DFT results

compound, case, functional, remark, result
Ni/Si-terminated NiSi(111) with one Ni atom 0.3 Å below the surface replaced by H, "axes b < a < c, H sits at the side of the vacancy, whose formation is included", BEEF-vdW on rescaled rev-vdW-DF2 geometries, the same calculation in rev-vdW-DF2 missed its lab check on pure metals, "substitution energy (H taken from gaseous ½ H2, Ni returned to ferromagnetic solid Ni) 0.95 eV; impurity segregation energy, E(this site) − E(same site type 4.0 Å deep) -1.66 eV"
Cu(100) slab with a single B-for-Cu substitution at 1.8 Å depth, -, BEEF-vdW on rescaled rev-vdW-DF2 geometries, the same calculation in rev-vdW-DF2 missed its lab check on pure metals, "substitution energy of B for Cu (B referenced to gas-phase BH3 minus 3/2 H2, Cu to solid Cu) 0.77 eV; impurity segregation energy, E(this site) − E(same site type 5.4 Å deep) -0.26 eV"